Simulation summary

Q: What does HSE06 hybrid DFT give for the (100) facet of Cd₅S₄Se [I-4] (13.9 Å film)?
A: The calculated min. direct gap is 1.791 eV.

Task: estimate the DFT (PBEsol) result for the (110) facet of anatase-type ZrO₂ [I4₁/amd] (7.1 Å film).
Answer: EA 2.66 eV
In the lab, ZrO2 (phase not stated) shows an electron affinity of 2.5 eV.